Relaxed structures from a DFT study of these cases:
- MoO2Cl2 adsorbed on a full inhibitor layer of (dimethylamino)dimethyl(3,3,3-trifluoropropyl)silane (bound by SiMe2(C2H4CF3)(NMe2) + H* → SiC5H10F3* + C2H7N; 2.1 per nm²) on amorphous SiO2 with 4.1 OH per nm²
- the reaction O-H* + MoO2Cl2 → O-MoO2Cl* + HCl at a full inhibitor layer of (dimethylamino)dimethyl(3,3,3-trifluoropropyl)silane (bound by SiMe2(C2H4CF3)(NMe2) + H* → SiC5H10F3* + C2H7N; 2.1 per nm²) on amorphous SiO2 with 4.1 OH per nm²
- the reaction O-[C5H10F3Si]* + MoO2Cl2 → O-MoOCl2(O[C5H10F3Si])* at a full inhibitor layer of (dimethylamino)dimethyl(3,3,3-trifluoropropyl)silane (bound by SiMe2(C2H4CF3)(NMe2) + H* → SiC5H10F3* + C2H7N; 2.1 per nm²) on amorphous SiO2 with 4.1 OH per nm²
- MoO2Cl2 adsorbed on a full inhibitor layer of (dimethylamino)dimethyl(3,3,3-trifluoropropyl)silane (bound by SiMe2(C2H4CF3)(NMe2) + H* → SiC5H10F3* + C2H7N; 2.1 per nm²), less one molecule per cell, on amorphous SiO2 with 4.1 OH per nm²
- the reaction O-H* + MoO2Cl2 → O-MoO2Cl* + HCl at a full inhibitor layer of (dimethylamino)dimethyl(3,3,3-trifluoropropyl)silane (bound by SiMe2(C2H4CF3)(NMe2) + H* → SiC5H10F3* + C2H7N; 2.1 per nm²), less one molecule per cell, on amorphous SiO2 with 4.1 OH per nm²
- the reaction O-[C5H10F3Si]* + MoO2Cl2 → O-MoOCl2(O[C5H10F3Si])* at a full inhibitor layer of (dimethylamino)dimethyl(3,3,3-trifluoropropyl)silane (bound by SiMe2(C2H4CF3)(NMe2) + H* → SiC5H10F3* + C2H7N; 2.1 per nm²), less one molecule per cell, on amorphous SiO2 with 4.1 OH per nm²

They can include metastable forms and reference structures, such as a clean host or a free molecule. Learned potentials proposed many of the starting structures, and made any amorphous part.

A slab (C15Cl2F9H39MoO62Si32), relaxed in r2SCAN+rVV10 with the first 34 atoms held:
160
Lattice="12.0481 0 0 -0.1842 12.0409 0 0 0 30" pbc="T T F"
H 6.495 8.504 6
H 1.397 2.37 6.221
H 5.891 4.253 6.189
H 11.44 11.547 6.236
O 0.269 11.591 6.618
O 0.771 2.226 6.933
O 8.161 3.645 7.092
H 10.633 4.226 7.212
Si 6.606 3.958 7.436
Si 6.571 8.685 7.449
Si 0.771 0.764 7.654
O 7.192 10.182 7.744
H 2.94 4.14 7.884
Si 9.444 3.98 8.027
O 5.941 2.668 8.148
O 7.549 7.546 8.092
O 5.076 8.57 8.086
O 2.237 0.405 8.21
O 6.488 5.182 8.481
O 9.145 0.083 8.704
O 11.695 0.874 8.784
O 9.067 5.368 8.81
O 3.884 10.753 8.875
O 9.703 2.679 8.951
Si 7.654 6.183 8.968
Si 7.948 10.878 9.001
Si 3.326 0.06 9.346
Si 10.2 1.178 9.301
Si 4.285 9.267 9.312
O 8.806 9.659 9.647
O 2.968 8.441 9.835
O 6.863 11.426 10.101
O 5.329 9.28 10.562
O 2.308 11.819 10.685
Si 3.02 4.303 9.334
O 3.014 5.897 9.479
O 4.476 1.163 9.662
Si 5.369 2.513 9.666
O 4.388 3.745 9.991
O 1.806 3.613 10.159
O 7.324 6.457 10.525
Si 2.849 7.028 10.59
O 6.567 2.628 10.773
O 10.342 1.073 10.902
Si 9.194 9.48 11.216
O 1.41 6.803 11.309
O 10.669 10.041 11.467
O 11.744 3.244 11.556
O 4.134 7.039 11.594
Si 1.313 3.319 11.676
O 9.018 7.969 11.741
Si 7.091 11.484 11.706
Si 10.5 2.3 11.945
O 9.082 3.143 11.861
Si 4.972 8.407 11.922
O 7.966 0.85 12.032
Si 7.608 2.416 11.998
Si 7.669 7.091 11.966
Si 2.014 0.303 12.135
O 8.155 10.345 12.109
O 1.991 1.937 12.21
O 0.314 11.86 12.332
O 6.417 7.983 12.509
O 1.675 4.586 12.658
O 5.847 11.337 12.723
Si 1.149 6.133 12.772
Si 11.433 10.627 12.764
O 3.993 9.261 12.873
O 7.951 5.971 13.075
O 0.309 9.385 13.23
O 2.751 11.612 13.242
O 10.796 1.783 13.435
O 11.683 6.156 13.369
O 7.075 2.776 13.479
H 9.345 3.893 13.593
O 1.914 7.179 13.772
O 10.371 11.222 13.856
Si 3.37 10.294 13.958
Si 1.134 8.519 14.324
H 7.897 10.226 14.285
Si 5.944 11.309 14.382
Si 10.305 0.678 14.515
O 9.336 4.256 14.489
Si 8.571 5.683 14.545
F 3.8 2.423 14.659
O 8.749 1.023 14.789
Si 7.372 1.899 14.848
O 6.231 0.767 14.934
Si 11.27 6.569 14.92
O 9.67 6.824 14.937
O 2.271 9.518 14.872
O 7.13 10.318 14.861
O 4.547 10.743 14.948
H 5.658 8.068 15.017
H 1.724 3.858 15.073
H 4.583 6.659 15.093
O -0.003 7.96 15.337
F 2.089 1.311 15.409
C 2.964 2.304 15.711
O 7.431 5.594 15.677
C 5.173 7.359 15.692
O 11.139 0.759 15.882
O 11.733 5.437 15.943
C 2.254 3.598 15.992
H 7.359 3.79 16.007
O 7.258 2.834 16.145
H 3.032 4.352 16.143
H 4.493 7.933 16.327
H 10.266 9.86 16.645
H 1.552 11.267 16.63
Si 6.463 6.5 16.709
F 3.693 1.87 16.754
H 8.756 10.765 16.769
H 7.903 8.479 16.936
H 0.545 2.75 16.988
H 2.361 6.643 16.958
C 1.293 3.528 17.176
C 9.727 10.601 17.243
H 5.139 4.513 17.28
H 0.609 9.949 17.317
Si 10.848 0.156 17.416
Si 0.413 5.161 17.408
C 7.555 7.693 17.61
C 1.152 10.867 17.562
F 3.13 9.584 17.732
H 9.022 1.773 17.814
C 1.641 6.51 17.77
C 5.668 5.271 17.87
H 1.142 7.47 17.923
Cl 6.345 0.006 17.959
H 8.433 7.198 18.033
H 1.833 3.254 18.089
H 9.535 10.164 18.227
H 7.337 3.943 18.324
C 0.259 11.89 18.258
H 0.986 0.791 18.378
C 9.882 1.41 18.384
H 10.287 4.488 18.373
H 4.903 5.823 18.43
H 7.007 8.169 18.427
C 2.328 10.439 18.396
H 10.503 2.268 18.647
C 11.126 5.106 18.7
H 2.204 6.287 18.681
C 6.615 4.574 18.846
F 3.102 11.489 18.77
H 10.747 6.114 18.892
F 5.102 2.775 19.17
H 9.508 0.973 19.314
H 0.014 11.546 19.27
H 7.17 5.291 19.455
F 1.95 9.819 19.533
H 11.49 4.709 19.65
C 5.881 3.674 19.804
O 5.381 9.499 19.779
Mo 6.003 11.049 19.961
O 7.568 10.863 20.539
F 6.736 2.975 20.582
F 5.072 4.367 20.634
Cl 4.996 0.14 21.491

A slab (C15Cl2F9H39MoO62Si32), relaxed in r2SCAN+rVV10 with the first 34 atoms held:
160
Lattice="12.0481 0 0 -0.1842 12.0409 0 0 0 30" pbc="T T F"
H 6.495 8.504 6
H 1.397 2.37 6.221
H 5.891 4.253 6.189
H 11.44 11.547 6.236
O 0.269 11.591 6.618
O 0.771 2.226 6.933
O 8.161 3.645 7.092
H 10.633 4.226 7.212
Si 6.606 3.958 7.436
Si 6.571 8.685 7.449
Si 0.771 0.764 7.654
O 7.192 10.182 7.744
H 2.94 4.14 7.884
Si 9.444 3.98 8.027
O 5.941 2.668 8.148
O 7.549 7.546 8.092
O 5.076 8.57 8.086
O 2.237 0.405 8.21
O 6.488 5.182 8.481
O 9.145 0.083 8.704
O 11.695 0.874 8.784
O 9.067 5.368 8.81
O 3.884 10.753 8.875
O 9.703 2.679 8.951
Si 7.654 6.183 8.968
Si 7.948 10.878 9.001
Si 3.326 0.06 9.346
Si 10.2 1.178 9.301
Si 4.285 9.267 9.312
O 8.806 9.659 9.647
O 2.968 8.441 9.835
O 6.863 11.426 10.101
O 5.329 9.28 10.562
O 2.308 11.819 10.685
Si 3.022 4.302 9.333
O 3.023 5.897 9.472
O 4.475 1.162 9.662
Si 5.368 2.513 9.665
O 4.389 3.744 9.991
O 1.809 3.615 10.162
O 7.322 6.458 10.525
Si 2.854 7.026 10.584
O 6.564 2.628 10.774
O 10.339 1.072 10.902
Si 9.195 9.479 11.216
O 1.412 6.798 11.293
O 11.744 3.243 11.549
O 10.673 10.032 11.469
O 4.135 7.038 11.592
Si 1.312 3.318 11.677
O 9.015 7.97 11.741
Si 7.092 11.483 11.706
Si 10.495 2.306 11.936
O 9.075 3.148 11.854
Si 4.969 8.407 11.923
O 7.963 0.852 12.034
Si 7.604 2.417 11.999
Si 7.666 7.092 11.966
Si 2.013 0.3 12.136
O 8.16 10.348 12.108
O 1.991 1.936 12.214
O 0.311 11.857 12.332
O 6.413 7.983 12.513
O 1.668 4.586 12.659
O 5.85 11.33 12.725
Si 1.146 6.136 12.755
Si 11.43 10.625 12.767
O 3.987 9.259 12.875
O 7.952 5.972 13.074
O 2.742 11.605 13.249
O 11.672 6.175 13.331
O 0.298 9.388 13.258
O 10.783 1.792 13.427
O 7.074 2.776 13.481
H 9.33 3.885 13.586
O 1.912 7.178 13.758
O 10.361 11.226 13.85
Si 3.366 10.288 13.966
Si 1.134 8.509 14.333
H 7.914 10.247 14.314
Si 5.944 11.306 14.384
Si 10.294 0.684 14.501
O 9.326 4.246 14.483
Si 8.568 5.676 14.543
O 8.741 1.015 14.787
F 4.094 2.835 14.807
O 6.221 0.767 14.932
Si 7.367 1.897 14.851
Si 11.276 6.547 14.894
O 9.677 6.805 14.947
O 2.27 9.509 14.885
O 7.132 10.321 14.873
O 4.551 10.73 14.949
H 5.556 8.009 15.039
H 1.887 4.028 15.141
H 4.523 6.577 15.189
O 0.009 7.923 15.346
F 2.484 1.481 15.351
O 7.425 5.593 15.672
C 5.121 7.302 15.749
C 3.206 2.541 15.782
O 11.15 0.785 15.852
O 11.763 5.373 15.855
H 7.34 3.786 16.007
C 2.333 3.725 16.09
O 7.272 2.828 16.152
H 3.003 4.53 16.408
H 4.454 7.871 16.403
H 10.336 9.726 16.357
H 1.142 11.029 16.626
Si 6.476 6.496 16.722
H 0.619 2.62 16.778
H 8.933 10.713 16.791
F 3.91 2.122 16.85
H 7.741 8.596 16.892
C 1.253 3.439 17.132
C 9.948 10.436 17.092
Si 11.012 11.951 17.27
H 5.225 4.491 17.396
Si 0.176 4.947 17.386
H 1.993 6.64 17.505
C 7.578 7.737 17.547
C 0.761 11.498 17.539
H 1.531 0.371 17.676
H 10.06 3.857 17.816
H 8.555 7.312 17.79
C 5.766 5.27 17.944
F 2.929 9.536 17.852
Cl 6.395 0.012 17.958
H 9.86 9.915 18.05
H 1.706 3.124 18.078
C 1.153 6.342 18.138
H 7.485 3.986 18.316
C 10.667 4.601 18.339
H 0.524 7.224 18.275
H 9.549 1.345 18.408
H 10.076 5.518 18.421
H 5.021 5.814 18.539
H 7.125 8.099 18.472
H 0.419 9.624 18.597
C 10.547 0.968 18.651
C 0.973 10.559 18.724
H 11.193 1.824 18.852
C 6.784 4.611 18.873
C 2.412 10.165 18.924
H 1.555 6.066 19.117
F 3.203 11.244 19.16
F 5.343 2.783 19.335
H 10.853 4.24 19.352
H 7.365 5.351 19.431
H 10.457 0.387 19.572
O 5.579 9.418 19.715
H 0.643 11.007 19.665
C 6.138 3.716 19.895
Mo 6.296 10.926 19.891
F 2.556 9.339 19.978
O 7.915 10.642 20.24
F 7.063 3.055 20.628
F 5.371 4.407 20.765
Cl 5.372 12.029 21.616

A slab (C15F9H39O60Si32), relaxed in r2SCAN+rVV10 with the first 34 atoms held:
155
Lattice="12.0481 0 0 -0.1842 12.0409 0 0 0 27.5" pbc="T T F"
H 6.495 8.504 6
H 1.397 2.37 6.221
H 5.891 4.253 6.189
H 11.44 11.547 6.235
O 0.269 11.591 6.618
O 0.771 2.226 6.933
O 8.161 3.645 7.092
H 10.633 4.226 7.212
Si 6.606 3.958 7.436
Si 6.571 8.685 7.449
Si 0.771 0.764 7.654
O 7.192 10.182 7.743
H 2.94 4.14 7.884
Si 9.444 3.98 8.027
O 5.941 2.668 8.148
O 7.549 7.546 8.092
O 5.076 8.57 8.086
O 2.237 0.405 8.21
O 6.488 5.182 8.481
O 9.145 0.083 8.704
O 11.695 0.874 8.784
O 9.067 5.368 8.81
O 3.884 10.753 8.875
O 9.703 2.679 8.951
Si 7.654 6.183 8.968
Si 7.948 10.878 9
Si 3.326 0.06 9.347
Si 10.2 1.178 9.301
Si 4.285 9.267 9.312
O 8.806 9.659 9.647
O 2.968 8.441 9.835
O 6.863 11.426 10.101
O 5.329 9.28 10.562
O 2.308 11.819 10.685
Si 3.021 4.301 9.334
O 3.019 5.895 9.477
O 4.476 1.162 9.662
Si 5.37 2.512 9.667
O 4.389 3.743 9.992
O 1.805 3.613 10.159
O 7.322 6.456 10.525
Si 2.85 7.027 10.587
O 6.563 2.624 10.783
O 10.342 1.075 10.902
Si 9.193 9.477 11.215
O 1.408 6.802 11.299
O 10.668 10.038 11.46
O 11.739 3.246 11.555
O 4.133 7.037 11.593
Si 1.308 3.319 11.674
O 9.017 7.966 11.741
Si 7.092 11.483 11.708
Si 10.497 2.3 11.947
O 9.075 3.141 11.876
Si 4.969 8.406 11.92
O 7.976 0.845 12.025
Si 7.604 2.407 12.008
Si 7.666 7.091 11.966
Si 2.014 0.304 12.134
O 8.151 10.339 12.109
O 1.987 1.938 12.212
O 0.314 11.858 12.326
O 6.415 7.985 12.507
O 1.668 4.587 12.655
O 5.854 11.35 12.735
Si 1.143 6.134 12.76
Si 11.436 10.623 12.756
O 3.989 9.267 12.863
O 7.942 5.972 13.078
O 0.313 9.381 13.22
O 2.75 11.617 13.246
O 11.672 6.169 13.344
O 10.801 1.779 13.434
O 7.064 2.745 13.493
H 9.327 3.891 13.598
O 1.91 7.174 13.763
O 10.375 11.214 13.848
Si 3.37 10.294 13.954
Si 1.134 8.515 14.315
H 7.882 10.189 14.26
Si 5.948 11.297 14.396
Si 10.31 0.668 14.508
O 9.325 4.258 14.493
Si 8.564 5.688 14.548
F 3.837 2.496 14.679
O 8.756 1.007 14.784
Si 7.377 1.878 14.868
H 4.542 6.464 14.932
Si 11.267 6.57 14.899
O 9.668 6.825 14.936
H 5.513 7.947 14.909
O 2.27 9.513 14.864
O 7.129 10.29 14.854
O 4.548 10.728 14.947
O 6.246 0.738 14.99
H 1.703 3.835 15.068
O -0.004 7.957 15.327
F 2.206 1.305 15.484
C 5.048 7.203 15.559
C 3.02 2.359 15.746
O 7.43 5.604 15.684
O 11.149 0.747 15.872
O 11.745 5.425 15.899
C 2.236 3.616 15.995
H 7.4 3.774 16.019
H 2.97 4.414 16.145
O 7.286 2.821 16.16
H 4.296 7.725 16.157
H 10.319 9.831 16.529
Si 6.351 6.456 16.645
H 1.528 11.164 16.589
H 8.793 10.69 16.749
F 3.784 2.007 16.792
H 7.693 8.499 16.839
H 0.543 2.711 16.965
H 2.278 6.641 17.137
C 1.263 3.51 17.169
H 5.197 4.365 17.219
C 9.786 10.53 17.179
Si 10.874 0.102 17.39
Si 0.332 5.114 17.399
H 0.641 9.873 17.393
C 7.301 7.767 17.547
C 1.175 10.814 17.558
H 9.011 1.676 17.821
C 5.615 5.19 17.807
F 3.162 9.54 17.758
C 1.499 6.479 17.887
H 0.973 7.427 18.018
H 1.799 3.246 18.086
H 8.144 7.353 18.106
H 9.643 10.042 18.148
H 10.169 4.347 18.172
H 6.657 8.303 18.249
C 0.29 11.86 18.227
H 1.018 0.765 18.306
H 4.772 5.669 18.319
C 9.873 1.309 18.385
H 7.41 4.086 18.367
C 2.395 10.472 18.37
C 10.951 4.99 18.581
F 3.179 11.54 18.594
H 10.474 2.169 18.683
H 10.519 5.981 18.747
C 6.588 4.626 18.842
H 1.993 6.245 18.834
F 5.392 2.602 19.141
H 9.498 0.84 19.298
H 0.062 11.553 19.255
H 7.02 5.415 19.463
H 11.243 4.593 19.556
F 2.068 9.962 19.58
C 5.93 3.652 19.782
F 4.933 4.233 20.49
F 6.812 3.163 20.68

A slab (C15Cl2F9H39MoO62Si32), relaxed in r2SCAN+rVV10 with the first 34 atoms held:
160
Lattice="12.0481 0 0 -0.1842 12.0409 0 0 0 30" pbc="T T F"
H 6.495 8.504 6
H 1.397 2.37 6.221
H 5.891 4.253 6.189
H 11.44 11.547 6.235
O 0.269 11.591 6.618
O 0.771 2.226 6.933
O 8.161 3.645 7.092
H 10.633 4.226 7.212
Si 6.606 3.958 7.436
Si 6.571 8.685 7.449
Si 0.771 0.764 7.654
O 7.192 10.182 7.744
H 2.94 4.14 7.884
Si 9.444 3.98 8.027
O 5.941 2.668 8.148
O 7.549 7.546 8.092
O 5.076 8.57 8.086
O 2.237 0.405 8.21
O 6.488 5.182 8.481
O 9.145 0.083 8.704
O 11.695 0.874 8.784
O 9.067 5.368 8.81
O 3.884 10.753 8.875
O 9.703 2.679 8.951
Si 7.654 6.183 8.968
Si 7.948 10.878 9.001
Si 3.326 0.06 9.346
Si 10.2 1.178 9.301
Si 4.285 9.267 9.312
O 8.806 9.659 9.647
O 2.968 8.441 9.835
O 6.863 11.426 10.101
O 5.329 9.28 10.562
O 2.308 11.819 10.685
Si 3.007 4.295 9.323
O 3.002 5.889 9.464
O 4.475 1.163 9.661
Si 5.361 2.519 9.673
O 4.372 3.746 9.988
O 1.784 3.577 10.109
O 7.343 6.424 10.545
Si 2.838 7.024 10.57
O 6.513 2.641 10.832
O 10.314 1.077 10.905
O 1.376 6.808 11.246
Si 9.19 9.467 11.212
O 10.68 9.996 11.444
O 11.702 3.259 11.512
Si 1.268 3.312 11.622
O 4.118 7.034 11.578
Si 7.092 11.485 11.701
O 9.036 3.17 11.769
O 8.994 7.969 11.753
Si 10.441 2.345 11.918
Si 4.957 8.398 11.916
Si 7.599 2.454 12.024
Si 7.663 7.064 11.996
Si 1.989 0.302 12.122
O 7.899 0.868 12.09
O 8.18 10.369 12.104
O 1.924 1.932 12.193
O 0.306 11.815 12.319
O 6.395 7.962 12.51
O 1.65 4.587 12.574
Si 1.142 6.134 12.707
Si 11.421 10.587 12.749
O 5.83 11.261 12.68
O 3.957 9.261 12.851
O 7.989 6.004 13.167
O 11.697 6.136 13.347
O 0.245 9.339 13.282
O 2.724 11.639 13.257
O 10.726 1.817 13.41
O 7.197 2.814 13.567
F 4.275 2.895 13.729
O 1.94 7.194 13.669
F 4.112 5.054 13.787
O 10.353 11.211 13.81
Si 3.338 10.295 13.936
H 7.832 10.109 14.232
Si 1.15 8.479 14.313
Si 5.922 11.256 14.328
Si 10.323 0.661 14.465
C 4.087 3.947 14.553
H 2.029 3.572 14.684
O 6.187 0.745 14.82
O 8.769 0.937 14.825
Si 7.405 1.789 14.817
Si 8.336 6.109 14.761
Si 11.321 6.49 14.917
O 9.759 6.871 14.947
O 2.246 9.524 14.861
O 7.128 10.324 14.854
O 4.523 10.742 14.915
F 5.195 4.03 15.341
C 2.839 3.799 15.378
O 8.639 4.643 15.414
H 4.348 7.303 15.374
O 0.128 7.821 15.379
O 7.166 6.864 15.53
H 2.64 5.937 15.59
H 7.887 4.124 15.736
O 11.212 0.769 15.79
O 11.747 5.284 15.885
H 2.989 2.92 16.008
H 4.691 8.876 16.112
C 2.547 5.044 16.211
H 10.974 9.633 16.198
O 7.26 2.536 16.278
C 4.633 7.806 16.301
H 9.388 10.31 16.575
H 1.457 11.967 16.67
Si 6.278 7.207 16.894
C 10.423 10.231 16.922
H 3.299 5.147 17
H 3.848 7.649 17.041
H 0.389 2.666 17.078
H 9.424 4.767 17.079
Si 0.88 5.067 17.059
H 7.349 9.377 17.222
Si 11.125 11.928 17.204
O 4.68 2.028 17.625
H 5.385 4.967 17.551
F 3.607 10.846 17.604
C 0.907 11.878 17.614
O 6.552 0.083 17.695
Mo 6.333 1.745 17.743
H 7.117 5.095 17.748
H 1.218 9.727 17.732
C 0.656 3.403 17.839
C 6.177 5.624 17.922
H 1.398 7.338 17.89
C 7.162 8.517 17.867
H 10.4 9.67 17.861
H 1.352 0.721 18.202
H 1.609 3.101 18.285
C 0.836 6.48 18.267
H 8.117 8.164 18.264
C 1.368 10.62 18.344
H 9.223 0.425 18.367
H 10.322 1.814 18.446
Cl 9.581 4.887 18.376
C 10.267 0.726 18.497
H 11.861 6.802 18.467
H 11.943 3.388 18.617
H 6.548 8.868 18.701
C 2.833 10.669 18.691
H 1.29 6.184 19.215
F 3.241 9.528 19.283
H 0.831 10.464 19.283
C 6.04 5.812 19.439
F 3.919 6.865 19.356
H 10.56 0.423 19.506
F 3.12 11.678 19.543
F 3.945 4.709 19.571
Cl 7.07 2.43 19.754
H 6.504 6.737 19.787
C 4.615 5.842 19.901
H 6.515 4.996 19.983
F 4.522 5.971 21.236

A slab (C15ClF9H38MoO62Si32), relaxed in r2SCAN+rVV10 with the first 34 atoms held:
158
Lattice="12.0481 0 0 -0.1842 12.0409 0 0 0 30" pbc="T T F"
H 6.495 8.504 6
H 1.397 2.37 6.221
H 5.891 4.253 6.189
H 11.44 11.547 6.235
O 0.269 11.591 6.618
O 0.771 2.226 6.933
O 8.161 3.645 7.092
H 10.633 4.226 7.212
Si 6.606 3.958 7.436
Si 6.571 8.685 7.449
Si 0.771 0.764 7.654
O 7.192 10.182 7.744
H 2.94 4.14 7.884
Si 9.444 3.98 8.027
O 5.941 2.668 8.148
O 7.549 7.546 8.092
O 5.076 8.57 8.086
O 2.237 0.405 8.21
O 6.488 5.182 8.481
O 9.145 0.083 8.704
O 11.695 0.874 8.784
O 9.067 5.368 8.81
O 3.884 10.753 8.875
O 9.703 2.679 8.951
Si 7.654 6.183 8.968
Si 7.948 10.878 9.001
Si 3.326 0.06 9.346
Si 10.2 1.178 9.301
Si 4.285 9.267 9.312
O 8.806 9.659 9.647
O 2.968 8.441 9.835
O 6.863 11.426 10.101
O 5.329 9.28 10.562
O 2.308 11.819 10.685
Si 3.007 4.294 9.324
O 3.009 5.889 9.46
O 4.475 1.162 9.662
Si 5.361 2.519 9.67
O 4.371 3.743 9.989
O 1.784 3.583 10.117
O 7.331 6.435 10.536
Si 2.847 7.021 10.568
O 6.521 2.64 10.818
O 10.318 1.084 10.907
Si 9.188 9.467 11.213
O 1.391 6.799 11.253
O 11.705 3.258 11.525
O 10.676 9.998 11.453
Si 1.272 3.309 11.63
O 4.127 7.029 11.576
O 8.995 7.967 11.748
Si 7.092 11.489 11.701
O 9.036 3.166 11.803
Si 10.445 2.343 11.933
Si 4.962 8.395 11.915
Si 7.592 2.451 12.023
Si 7.661 7.065 11.988
Si 1.993 0.297 12.125
O 7.91 0.869 12.079
O 8.173 10.365 12.105
O 1.93 1.927 12.195
O 0.309 11.813 12.323
O 6.399 7.968 12.513
O 1.661 4.576 12.59
Si 1.154 6.124 12.713
O 5.832 11.284 12.69
O 3.958 9.258 12.845
Si 11.422 10.588 12.754
O 7.976 5.984 13.132
O 11.701 6.136 13.327
O 0.253 9.341 13.285
O 2.726 11.633 13.262
O 10.75 1.809 13.422
O 7.123 2.797 13.547
O 1.947 7.177 13.685
O 10.355 11.216 13.818
F 4.128 2.852 13.915
Si 3.344 10.287 13.935
F 3.983 5.011 14.031
H 7.83 10.107 14.206
Si 1.155 8.469 14.311
Si 5.927 11.262 14.338
Si 10.31 0.665 14.474
Si 8.361 6.033 14.72
O 8.754 0.965 14.798
Si 7.384 1.81 14.815
H 1.864 3.579 14.825
C 3.936 3.881 14.763
O 7.142 10.33 14.844
O 6.186 0.738 14.873
Si 11.292 6.503 14.884
O 9.736 6.897 14.881
O 2.255 9.511 14.863
O 4.533 10.72 14.916
O 8.729 4.55 15.245
O 0.119 7.816 15.366
H 4.326 7.028 15.503
C 2.664 3.727 15.554
F 5.028 3.929 15.571
O 7.19 6.728 15.551
O 11.157 0.756 15.832
H 8.114 4.111 15.845
O 11.681 5.299 15.864
H 2.566 5.851 15.91
H 4.755 8.689 15.934
H 10.888 9.616 15.963
H 2.766 2.801 16.126
O 7.27 2.56 16.279
C 4.67 7.671 16.315
C 2.397 4.923 16.466
H 1.503 11.776 16.476
H 9.381 10.26 16.609
C 10.45 10.141 16.808
Si 6.343 7.153 16.906
Si 0.66 5.044 17.149
H 3.922 7.683 17.108
H 7.35 9.375 17.086
H 0.063 2.667 17.179
Si 11.189 11.806 17.158
H 3.11 4.932 17.295
C 0.994 11.756 17.445
H 1.342 9.623 17.638
F 3.726 10.792 17.598
H 5.748 4.844 17.661
H 10.543 9.49 17.682
O 6.758 0.112 17.792
Mo 6.481 1.767 17.809
O 4.815 1.984 17.822
C 7.19 8.553 17.784
C 0.101 3.463 17.926
H 1.02 7.366 17.934
H 1.476 0.631 17.968
H 7.42 5.271 17.968
C 6.391 5.643 18.046
H 8.157 8.263 18.204
C 1.456 10.532 18.234
H 11.142 3.582 18.331
C 0.557 6.466 18.343
H 9.387 0.355 18.474
C 10.465 0.435 18.636
H 11.564 6.702 18.582
H 6.565 8.939 18.593
C 2.904 10.607 18.644
H 0.763 3.154 18.739
H 10.709 1.467 18.88
F 3.844 6.588 19.244
H 0.885 10.392 19.156
H 1.071 6.224 19.276
F 3.299 9.469 19.26
C 6.097 5.889 19.533
F 3.133 11.618 19.51
H 10.51 11.862 19.512
F 4.191 4.483 19.612
Cl 7.393 2.575 19.71
C 4.651 5.724 19.898
H 6.39 6.892 19.851
H 6.637 5.183 20.166
F 4.448 5.921 21.214
